DFT (r2SCAN) gives InAu3Sn (Pmmn) a density of states within about 0.2 eV of the Fermi level of 0.394 states/eV per atom.

rev-vdW-DF2 gives Mg$_2$Ru$_2$Sn (#127) a density of states within about 0.2 eV of the Fermi level of 0.897 states/eV per atom.

DFT (PBEsol) predicts that the (100) surface of Pd7GaAs2 (I4/mmm) (3.9 Å film) has a density of states within about 0.2 eV of the Fermi level of 0.612 states/eV per atom.

SCAN+rVV10 predicts that the (100) surface of SrTiIr (P4/nmm) (10.7 Å film) has a density of states within about 0.2 eV of the Fermi level of 0.990 states/eV per atom.

r²SCAN+SOC predicts that the (100) surface of CaPtCuGa2 (P4/nmm) (4.3 Å film) (remark: doubtful: the cells may differ in a second way, such as a distortion that only some of them made, so their differences needn't come from the stated change) has a density of states within about 0.2 eV of the Fermi level of 0.508 states/eV per atom.

hybrid DFT (HSE06) gives Hf$_4$AuGaN$_2$(11$\bar{2}$0) (#187) (4.8 Å thick) (remark: doubtful: the k-mesh, or the interpolation on it, may be too coarse) a density of states within about 0.2 eV of the Fermi level of 0.476 states/eV per atom.

mBEEF predicts that Co$_5$Si (#123) has a density of states within about 0.2 eV of the Fermi level of 0.545 states/eV per atom, a spin polarisation near the Fermi level of -42.22 % and a largest spin moment on one atom of 1.907 μB.

r²SCAN+rVV10 gives NiHfAs$_2$(100) (#129) (9.5 Å thick) a density of states within about 0.2 eV of the Fermi level of 0.651 states/eV per atom.

DFT (PBEsol) predicts that the (010) surface of Mo2Co3Si4 (Imm2) (11.6 Å film) has a density of states within about 0.2 eV of the Fermi level of 0.408 states/eV per atom.

DFT (PBEsol) predicts that SrPd$_5$Bi$_2$(001) (#71) (11.5 Å thick) has a density of states within about 0.2 eV of the Fermi level of 0.667 states/eV per atom.

DFT (r2SCAN) predicts that CaAuAl$_2$(001) (#63) (3.5 Å thick) has a density of states within about 0.2 eV of the Fermi level of 0.807 states/eV per atom.

r²SCAN+SOC gives Ag$_3$Al(100) (#12) (4.0 Å thick) (remark: doubtful: the cells may differ in a second way, such as a distortion that only some of them made, so their differences needn't come from the stated change) a density of states within about 0.2 eV of the Fermi level of 0.260 states/eV per atom.

r²SCAN+SOC gives the (100) surface of LaZnAl (Pnma) (11.5 Å film) a density of states within about 0.2 eV of the Fermi level of 0.628 states/eV per atom.

DFT (PBEsol) predicts that V$_2$Ru$_3$Ge$_2$(11$\bar{2}$0) (#160) (8.3 Å thick) has a density of states within about 0.2 eV of the Fermi level of 0.674 states/eV per atom.

hybrid DFT (HSE06) gives a (0001) film of Fe2Al (about 10 Å thick ({111} on the underlying cubic axes), with Cr for the outermost Fe) a density of states within about 0.2 eV of the Fermi level of 0.309 states/eV per atom, a spin polarisation near the Fermi level of 16.35 % and a largest spin moment on one atom of 3.898 μB.

r²SCAN+rVV10 predicts that Sr$_2$Ni$_2$As$_2$N(010) (#12) (4.0 Å thick) has a density of states within about 0.2 eV of the Fermi level of 0.559 states/eV per atom.

hybrid DFT (HSE06) gives TiPt$_2$Al(110) (#123) (6.0 Å thick) (remark: doubtful) a density of states within about 0.2 eV of the Fermi level of 0.473 states/eV per atom.

DFT (r2SCAN) predicts that Sc$_5$In$_2$Al(100) (#139) (8.9 Å thick) has a density of states within about 0.2 eV of the Fermi level of 1.294 states/eV per atom.

v2-sregTM gives Sc$_4$AgZn(101) (#123) (9.4 Å thick) a density of states within about 0.2 eV of the Fermi level of 1.575 states/eV per atom.

SG4 predicts that BaAg$_4$Zn$_4$(101) (#87) (8.1 Å thick) has a density of states within about 0.2 eV of the Fermi level of 0.413 states/eV per atom.

hybrid DFT (HSE06) gives WMn$_2$Si (#225) (remark: doubtful) a density of states within about 0.2 eV of the Fermi level of 0.101 states/eV per atom.

r²SCAN+SOC predicts that Mg3RuPd2Sn3 (P-62m) (remark: doubtful) has a density of states within about 0.2 eV of the Fermi level of 0.448 states/eV per atom.

DFT (r2SCAN) predicts that Ti$_2$NbCN$_2$(110) (#107) (4.3 Å thick) has a density of states within about 0.2 eV of the Fermi level of 0.377 states/eV per atom.

HSE12s gives Y$_2$Pd$_6$B(0001) (#166) (18.5 Å thick) a density of states within about 0.2 eV of the Fermi level of 0.401 states/eV per atom.